{"compound": "titanium aluminide (110) [P4/mmm]/yttrium fluorosulfide (10-10) [P6_3/mmc] contact", "method": "r2SCAN+rVV10 with HSE06 band edges", "remark": "this method failed a lab check: a barrier's change between two metals on one substrate", "n-SBH [eV]": 0.320, "p-SBH [eV]": 3.21}
{"compound": "boron phosphide (100) [F-43m] on ScAlN2(010) [Pmc2_1] [wurtzite (10-10)]", "method": "r2SCAN+rVV10", "work of separation per unit area [J m-2]": 2.85, "closest atomic contact across the interface [Å]": 1.37, "interface dipole potential [eV]": 3.53}
{"compound": "β-Al0.75In0.25GaO3/β-Ga2O3 interface, (010) orientation, at the in-plane lattice constant of β-AlGaO3", "method": "a dielectric-dependent hybrid with spin–orbit coupling", "remark": "this method failed a lab check: barrier for holes", "hole barrier from β-Al0.75In0.25GaO3 into β-Ga2O3 [eV]": 0.0838}
{"compound": "orthorhombic YAlTe3", "space_group": "Pnma", "method": "r²SCAN", "bulk modulus B0 [GPa]": 25}
{"compound": "lanthanum nitride (100) [Fm-3m] covered by barium oxide (100) [Fm-3m]", "method": "r2SCAN+rVV10 with HSE06 band edges", "hole barrier from BaO into LaN [eV]": -1.97, "electron barrier from LaN into BaO [eV]": 0.615}
{"compound": "aluminum(111) [Fm-3m] on tantalum disilicide (10-10) [P6_422], fit 2", "method": "r2SCAN+rVV10", "work of separation per unit area [J m-2]": 2.73, "closest atomic contact across the interface [Å]": 2.50, "contact potential Vc [eV]": 0.218}
{"compound": "copper–In2AsP(110) interface", "method": "r2SCAN with HSE06 band edges", "remark": "this method failed a lab check: a barrier's change between two contacts on one III–V crystal; this method failed a lab check: a barrier's change between two nitrides or other such compounds on Si or Ge", "n-SBH [eV]": -0.139, "p-SBH [eV]": 0.890}
{"compound": "CoGa(110) [Pm-3m] on gallium arsenide (110) [F-43m]", "method": "r2SCAN+rVV10", "remark": "this method failed a lab check: work of separation", "work of separation per unit area [J m-2]": 1.50}
{"compound": "platinum diselenide (0001) [P-3m1] on Nb3S4(10-10) [P6_3/m]", "method": "r2SCAN+rVV10", "work of separation per unit area [J m-2]": 1.05, "closest atomic contact across the interface [Å]": 2.58, "contact potential Vc [eV]": 1.40}
{"compound": "platinum silicide (011) [Pnma] on tin dioxide (101) [P4_2/mnm]", "method": "r2SCAN+rVV10", "remark": "this method failed a lab check: work of separation", "work of separation per unit area [J m-2]": 2.09}
{"compound": "NbBO4(110) [I4_1/amd] covered by lead sulfide (100) [Fm-3m]", "method": "r2SCAN+rVV10 with HSE06 band edges", "hole barrier from PbS into NbBO4 [eV]": 4.05, "electron barrier from NbBO4 into PbS [eV]": 0.194}
{"compound": "PbBi2S4(001) [Pnma] on gallium arsenide (110) [F-43m]", "method": "r2SCAN+rVV10", "work of separation per unit area [J m-2]": 0.722, "closest atomic contact across the interface [Å]": 2.23, "interface dipole potential [eV]": 0.480}
{"compound": "alumina(0001) [R-3c] on CaCd2Sb2(0001) [P-3m1]", "method": "r2SCAN+rVV10", "work of separation per unit area [J m-2]": 1.53, "closest atomic contact across the interface [Å]": 2.54, "interface dipole potential [eV]": -0.417}
{"compound": "Mo3B2(110) [P4/mbm] on manganese telluride (10-10) [P6_3/mmc]", "method": "r2SCAN+rVV10", "remark": "this method failed a lab check: work of separation", "work of separation per unit area [J m-2]": 2.20}
{"compound": "TbZn(111) [Pm-3m] on Cs2PtC2(10-10) [P-3m1]", "method": "r2SCAN+rVV10", "closest atomic contact across the interface [Å]": 2.51, "interface dipole potential [eV]": 2.29}
{"compound": "hafnium diselenide (0001) [P-3m1] covered by BaMg2Sb2(0001) [P-3m1]", "method": "r2SCAN+rVV10 with HSE06 band edges", "hole barrier from BaMg2Sb2 into HfSe2 [eV]": 0.730, "electron barrier from HfSe2 into BaMg2Sb2 [eV]": 0.897}
{"compound": "Pd2Ge(10-11) [P-62m] on tantalum nitride (100) [Fm-3m], fit 2", "method": "r2SCAN+rVV10", "work of separation per unit area [J m-2]": 1.95, "closest atomic contact across the interface [Å]": 2.19, "contact potential Vc [eV]": 1.49}
{"compound": "lanthanum dihydride (110) [Fm-3m] on lead zirconate (001) [Pbam]", "method": "r2SCAN+rVV10", "remark": "this method failed a lab check: work of separation", "work of separation per unit area [J m-2]": 1.19}
{"compound": "thorium monoselenide (100) [Fm-3m] on niobium-germanium(100) [Pm-3n]", "method": "r2SCAN+rVV10", "work of separation per unit area [J m-2]": 1.84, "closest atomic contact across the interface [Å]": 2.59, "contact potential Vc [eV]": -1.14}
{"compound": "LaOI on InSe", "method": "r2SCAN+rVV10", "binding energy between the layers [meV/Å²]": 10.4, "d_int [Å]": 3.68, "interface dipole energy [eV]": -0.0651}
{"compound": "rubidium pentasulfide (001) [P2_12_12_1] covered by ErAuSn(100) [F-43m]", "method": "r2SCAN+rVV10 with HSE06 band edges", "remark": "4f levels left out", "hole barrier from ErAuSn into Rb2S5 [eV]": 1.23, "electron barrier from Rb2S5 into ErAuSn [eV]": -1.50}
{"compound": "I4/mmm TiH2(101) on P-421m AgYTe2(101)", "method": "r2SCAN+rVV10 with HSE06 band edges", "remark": "this method failed a lab check: a barrier's change between two metals on one substrate", "n-SBH [eV]": 0.463, "p-SBH [eV]": 0.974}
{"compound": "zinc diphosphide (001) [P4_32_12] covered by RuGe(100) [P2_13]", "method": "r2SCAN+rVV10 with HSE06 band edges", "hole barrier from RuGe into ZnP2 [eV]": 1.01, "electron barrier from ZnP2 into RuGe [eV]": -0.565}
{"compound": "actinium(100) [Fm-3m] on sodium lutetium sulfide (10-14) [R-3m]", "method": "r2SCAN+rVV10", "remark": "this method failed a lab check: work of separation", "work of separation per unit area [J m-2]": 1.09}